Simulation summary

formula; space group; case; theory; remark; result; experiment
rock salt SnTe(110) surface; -; 13.6-Å-thick slab; HSE06@PBE; -; computed electronic band gap 0.78 eV; bulk SnTe (Fm-3m): band gap 0.18 eV
RhCuAl4(100) surface; #97; 9.0-Å-thick slab; PBEsol; -; density of states N(E) averaged over approximately EF ± 0.2 eV 0.392 states/eV per atom; -
ordered Sc0.5Ga0.5N; #166; C on the N site, 1 out of 14; SevenNet-l3i5 (machine-learned potential); -; substitutional energy 2.32 eV; -
W3MoO12; Pmm2; Nb substituting for W (site 2 of 2), 1 in 6; rVV10; doubtful: it includes the strain energy of another functional's geometry; substitutional energy 0.46 eV; -
MgAl2H8; #164; nanosheet, 2L; LDA; -; ionization energy 7.58 eV; -
VMnP(100) surface; #129; 3.5-Å-thick slab; PBE; -; surface formation energy 2.19 J m⁻²; -
Zn2TeSe; P-4m2; -; PBE; -; "unit-cell edge length a 4.219 angstrom; c-axis length 5.947 angstrom"; -
β-InSe; -; nanosheet, 1-layer-thick film; PBE+D3(BJ); -; ionization energy 6.00 eV; -
scheelite-type SrWO4(001) surface; -; 5.9-Å-thick slab; HSE06@PBE; -; E_vac − E_CBM 1.82 eV; -
In2Ga2AlSb5(11-20) surface; #160; 6.8-Å-thick slab; BLYP; -; E_vac − E_CBM 3.98 eV; -
LiC6; P6/mmm; (10-10) surface, 11.2 Å film; PBE; -; density of states N(E) averaged over approximately EF ± 0.2 eV 0.283 states/eV per atom; -
SnGe2Si3N8; #6; -; r2SCAN; -; electron effective mass 0.36 m_e; -
Ga4Al2P3As3; Cm; -; LDA; -; direction-averaged hole mass mh (harmonic mean) 0.239 m_e; -
CoCu; #164; -; MACE-MPA-0 (machine-learned potential); -; "polycrystalline shear modulus in the Voigt-Reuss-Hill approximation 63.58 GPa; E_VRH 167.4 GPa; stiffness matrix element C11 270.3 GPa; stiffness matrix element C12 111.2 GPa; stiffness matrix element C13 79.80 GPa; stiffness matrix element C33 284.6 GPa"; -
Y2O3(010) surface; #56; 6.1-Å-thick slab; PBE; doubtful: it includes the strain energy of another functional's geometry; surface formation energy 0.85 J m⁻²; Y2O3 (cubic, Ia-3): mean surface energy 1.66 J/m² (surface enthalpy)
hexagonal GeO2(0001) surface; -; 7.6-Å-thick slab; PBEsol; -; ionization energy 8.23 eV; -
NbS2Cl2; C2/m; sheet, 1 layer; HSE06; doubtful: the step to a band edge, which was taken from another method's bands, may not hold here; computed electronic band gap 2.68 eV; bulk NbS2Cl2 (C2/m): band gap 1.89 eV (single crystal, 298 K, indirect, optical absorption)
SnIrO4; I41md; neutral Sn-on-Ir antisite, 24-atom cell; PBEsol; -; "mean outward displacement of first-shell atoms from the defect site 0.047 angstrom; maximum host-atom displacement 0.064 angstrom"; -
GaAlAsSb; R3m; under +0.8% of biaxial strain in the (0001) plane (on the ordered crystal's own axes); PBE; -; "unit-cell edge length a 4.255 angstrom; c-axis length 20.68 angstrom"; -
CaAu2Cd; Fm-3m; -; PBEsol; -; density of states N(E) averaged over approximately EF ± 0.4 eV 0.360 states/eV per atom; -
rhombohedral graphite (C); #166; substitutional B dopant, 6.25% B doping; r2SCAN; -; computed HOMO-LUMO gap 0.000 eV; -
Li2S; #71; neutral Li-on-S antisite defect, +3.6% biaxial (110) strain, 24-atom supercell, Li-rich conditions; PBEsol; doubtful: it includes the strain energy of another functional's geometry; formation enthalpy 2.19 eV; -
NbSSe; #6; neutral vacant Nb site (next to 4 S and 2 Se), 36-atom simulation cell; r2SCAN+D3(BJ); -; "mean outward displacement of first-shell atoms from the defect site -0.008 angstrom; maximum host-atom displacement 0.685 angstrom"; -
Ni5Ag2(100) surface; #12; 5.1-Å-thick slab; PBE; -; electron work function 4.55 eV; -